Simulation summary

Crystal	Case	Method	Remark	N-H bond distance [Å]	N-Si bond distance [Å]	N–Hf bond length to the adsorbate [Å]
β-Si₃N₄ (0001) facet functionalized with NH₂ at 6.0/nm² and NH at 6.0/nm²	surface N atom (bonded to H and Si, and to Hf of the adsorbate; 0.1 Å above the adsorbate-free surface's top heavy atom; one of 2 alike) beside the adsorbed product of the step N-H* + N-Hf(NMe2)3* → (N)2Hf(NMe2)2* + HNMe2 (earlier: Hf(NMe2)4 binds at N-H and loses NMe2 as HNMe2), surface coverage 0.67 nm⁻²	r²SCAN+rVV10	the product may have lower forms	1.01	1.71	2.10